## gaseous Ge(hmds)2⁺, doublet, cation of: bis(bis(trimethylsilyl)amido)germanium
ωB97X-D3(BJ) results
Hirshfeld charge on Ge: 0.59 e
Hirshfeld charge on each bis(trimethylsilyl)amido ligand: 0.20 e
Hirshfeld spin density on Ge: 0.50
Hirshfeld spin population on each bis(trimethylsilyl)amido ligand: 0.24